According to r²SCAN+rVV10, the reaction [C4H9S]* + InCp → C5H5* + [C4H9S]In (InCp = (cyclopentadienyl)indium) at a full inhibitor layer of butanethiol (bound by BuSH → C4H9S* + ½ H2; 5.9 per nm²) on clean (110) facet of Mo (1.54 nm² cell) (remark: an unconfirmed saddle) has a reacting In-S distance at the transition state of 3.15 Å, a reacting In-C distance at the transition state (shortest of 5) of 2.74 Å, a reacting In-C distance at the transition state (longest of 5) of 3.14 Å and a reacting C-Mo distance at the transition state of 2.73 Å.